one Al atom on free-standing monolayer 1H-MoS2 with two neighbouring S vacancies in the upper face (where it lands from below) was studied in r²SCAN+rVV10 (remark: this method missed its lab check), where its height above the sheet's mid-plane equals -3.29 Å.
N-decorated O vacancy near the interface of amorphous Al<sub>2</sub>O<sub>3</sub> on amorphous InGaZn<sub>4</sub>O<sub>7</sub> (distance from interface 1 into the amorphous Al<sub>2</sub>O<sub>3</sub>: 0.2 Å) was studied in HISS (remark: one site in one model; not checked against measurements), where its binding energy (positive if bound) relative to a free N atom (charge 0 before and after) equals 5.08 eV and its binding energy (positive if bound) relative to a free N atom (Fermi level at the CBM of amorphous InGaZn4O7) equals 6.69 eV.
An H atom (neighbours Zn at 1.76 Å (which has 3 O), In at 1.83 Å (5 O); nearest O at 2.40 and 2.57 Å) at interstitial H (charge -1; as H on metal; nearest metals Zn at 1.8 Å, In at 1.8 Å, Ga at 2.6 Å, Zn at 2.9 Å and Zn at 3.0 Å) in amorphous In-Ga-Zn oxide (In:Ga:Zn = 1:3:2) was studied in r2SCAN (remark: such values missed their lab check, which had only other elements; a learned potential made the glass; usually not the lowest form at this charge), where its quadrupole coupling C_Q of ²H equals 0.056 MHz and its field-gradient asymmetry η equals 0.22.
Within DD-RSH-CAM, a substitutional Mg atom in diamond (C) is found to have a highest stable charge of 1 e and a lowest stable charge of -2 e.
the insertion channel of the gas-phase SiCl<sub>2</sub> + WOCl<sub>4</sub> reaction leading to WO(SiCl<sub>3</sub>)Cl<sub>3</sub> was studied in ωB97M-V//ωB97X-D3(BJ) (remark: this method missed its lab check on transition metals' reaction enthalpies), where its reaction enthalpy at 298 K equals -159.8 kJ/mol, its Gibbs energy of reaction at 100 °C and 1 bar equals -95.9 kJ/mol, its Gibbs energy of reaction at 200 °C and 1 bar equals -77.9 kJ/mol, its Gibbs energy of reaction at 300 °C and 1 bar equals -60.0 kJ/mol and its Gibbs energy of reaction at 400 °C and 1 bar equals -42.2 kJ/mol.
A Fe interstitial in ZnInGaO<sub>4</sub> (R3m, No. 160) was studied in r2SCAN, where its Bader charge of the Fe atom (defect charge +2) equals 1.31 e and its Bader charge of the Fe atom (defect charge +1) equals 0.99 e.
Within PBEsol, the band of the Si-N stretch of NH2 bonded to Si (mixed with the motion of the slab's own bonds; 3 modes per cell) at the reacting site before the step N-H* + Hf(OMe)4 → N-Hf(OMe)3* + MeOH on β-Si<sub>3</sub>N<sub>4</sub>(0001) with 6.0 NH<sub>2</sub>/nm² and 6.0 NH/nm² (1.5 nm² per periodic cell) (remark: not checked against measurements; rough, from few k-points) is found to have an infrared intensity (per cell, summed over both in-plane directions) of 240 km/mol.
Within ωB97X-D3(BJ), gaseous In(SiH3)2 (name: bis(silyl)indium) is found to have a zero-point energy of 1.316 eV.
Within HSE06 ΔSCF on r²SCAN+rVV10 geometries, a C atom (in C6H17HfN2O; bonded to 2 H, N and C; one of 2 alike) of the adsorbed product of the step O-Hf(NEtMe)3* + H2O → O-Hf(NEtMe)2(OH)* + HNEtMe (earlier: Hf(NEtMe)4 binds at O-H and loses NEtMe as HNEtMe) on hydroxylated monoclinic HfO2(001), with 7.6 bridging OH per nm² (coverage 0.95 per nm²) (remark: its lab check passed, but had no case like this; the product may have lower forms) is found to have a core-level C 1s binding energy (from the vacuum level of the adsorbate-free surface, calibrated to one measured line) of 290.38 eV.
A C interstitial in beta-Ga<sub>2</sub>O<sub>3</sub> (spin-polarized, total moment 1 μB at charge state +3 and 0 μB at charge state +2, not the lowest-energy structure but a metastable one at charge state +3) was studied in HISS (remark: one charge is never the lowest (negative U)), where its mass-weighted displacement ΔQ between the charge states (+3/+2) equals 5.96 amu^½ Å and its largest displacement of an atom between the charge states (+3/+2) equals 0.78 Å.
Within ωB97M-V//ωB97X-D3(BJ), the gas-phase dissociation tBuSH⁺ → (CH3)2CSH⁺ + CH3 (parent molecule: tert-butanethiol) (remark: not checked against measurements) is found to have a dissociation energy at 0 K of 0.97 eV.
Within ωB97M-V/SMD//B3LYP-D4 with 12 explicit outer waters, aqueous [CrCl2(OH)(H2O)3] (octahedral, quartet) is found to have a total intrinsic atomic orbital charge on the outer waters of 0.19 e.